Computed values

Crystal  Symmetry  System  Theory  Result
NbMoCu$_{3}$Al$_{3}$  Pm, monoclinic  -  PBE  shortest distance from Cu to its first shell of neighbours 2.571 Å; longest distance from Cu to its first shell of neighbours 2.937 Å
ordered In$_{0.25}$Ga$_{0.25}$Al$_{0.5}$P  R3m, rhombohedral  uniaxial strain ε = +0.75% along [0001]  GFN1-xTB (tight binding)  volume 23 Å³ per atom
CuPt-ordered GaP$_{0.5}$As$_{0.5}$  -  -  PBE  volume 22 Å³ per atom
cubic antiperovskite Na$_{3}$OCl  -  -1% biaxial strain parallel to (111)  HSE06@PBE  calculated smallest direct gap 3.701 eV